At the HISS level, a regular O atom near the interface of amorphous Al2O3 on β-Ga2O3(-201) (1.9 Å into the amorphous Al2O3 from interface 2, total charge +1, reaction: O-H → H on another O, sought towards the channel's middle) (remark: one path at one site in one model; an end point may not be fully relaxed; not checked against measurements) shows a forward energy barrier of 0.19 eV, a barrier height for the reverse reaction of 0.16 eV and a reaction energy of 0.03 eV. At the HISS level, a regular O atom near the interface of amorphous SiO2 on amorphous InGaZnO4 (model 2) (1.2 Å into the amorphous InGaZnO4 from interface 1, total charge +1, reaction: O-H → H on another O, sought towards the channel's middle) (remark: one path at one site in one model; not checked against measurements) shows a forward energy barrier of 0.08 eV, a barrier height for the reverse reaction of 0.10 eV and a reaction energy of -0.02 eV. According to HSE06, Si dangling-bond defect of the N_2O≡Si type near the interface of Si4O5N2 on Si(001) (4.1 Å into the amorphous Si4O5N2 from interface 1, total charge 0, reaction: Si-F + H2O → Si-OH + HF) (remark: one path at one site in one model; an end point may not be fully relaxed; not checked against measurements) has a forward energy barrier of 1.72 eV. At the HSE06 level, a Si3≡Si• dangling bond near the SiO2/Si(001) interface, model 3 (0.8 Å into the Si from interface 2, total charge -1, reaction: Si-H + H in a bond of the channel → bare Si + H2) (remark: one path at one site in one model; the bonds that change differ from those named; the reactants have a lower arrangement; this method missed its lab check) shows a forward energy barrier of 0.88 eV.